formula  symmetry  system  method  result  lab value
CoAuSi2  Pmn21  neutral Si-on-Au antisite, 32-atom cell  PBE+rVV10L  mean density of states in a window of roughly ±0.4 eV centred on E_F 0.397 states/eV per atom  -
bcc elemental iron  -  (110) slab, 7.9 Å thick film  DFT (PBEsol)  mean nearest-neighbour (NN) spacing 2.397 Å; separation of the film's two opposite outermost atomic planes 5.884 Å; shortest interatomic distance 2.397 Å  -
rock-salt magnesium monoxide  -  (110) slab, 13.5 Å thick film  DFT (PBE)  theoretical min. direct gap 2.108 eV  bulk MgO (Fm-3m): band gap 7.8 eV (direct)
W2MoS3Se3  Cm  sheet, 1 layer  DFT-LDA  theoretical bandgap energy 1.82 eV  -